[GGA-PBE] γ-Fe2SiO4, +3% (001) biaxial strain, out-of-plane dimension fixed: magnetic moment = 1.14 μB per atom
[r2SCAN meta-GGA] Al2VO5 (No. 141): magnetic moment = 0.00 μB per atom
[r2SCAN meta-GGA] RbMnPbF7 (No. 63): magnetic moment = 0.00 μB per atom
[r2SCAN meta-GGA] Rb2Na4Fe2O5 (No. 136): magnetic moment = 0.00 μB per atom
[r2SCAN+rVV10] TiVS4, two-dimensional structure: magnetic moment = 0.18 μB per atom
[r2SCAN meta-GGA] Sb2V2P3Cl3 (No. 25): magnetic moment = 0.45 μB per atom
[GGA-PBEsol] Co6SnGeC2 (No. 123): magnetic moment = 0.17 μB per atom
[PBE+D3(BJ)] VSe2 (No. 164), lattice parameters set to SnSe2 values: magnetic moment = 0.39 μB per atom
[DFT-LDA] IrRh2Co3 (No. 8): magnetic moment = 0.85 μB per atom
[GGA-PBEsol] Cs2CuF6 (No. 225), -4.5% (001) biaxial strain, out-of-plane dimension fixed: magnetic moment = 0.11 μB per atom
[GGA-PBE] YNiP (No. 194): magnetic moment = 0.00 μB per atom
[PBE+U] CaFeSiO4 (No. 62): magnetic moment = 0.00 μB per atom
[GGA-PBE] Hf4Cr2CN (No. 164): magnetic moment = 0.58 μB per atom
[GGA-PBEsol] rutile CoF2, +4.5% shear, axes [100] and [001]: magnetic moment = 1.00 μB per atom
[LDA+U] MgCoTi2O6 (No. 146): magnetic moment = 0.30 μB per atom
[vdW-DF2] FeNiB2 (Amm2), +1.5% shear strain between [001] and [010]: magnetic moment = 0.29 μB per atom